crystal	symmetry	system	theory	DOS within ~0.2 eV of EF [states/eV per atom]
Ta5As4	I4/m	(110) surface plane, 6.9 Å film	DFT-r2SCAN	0.422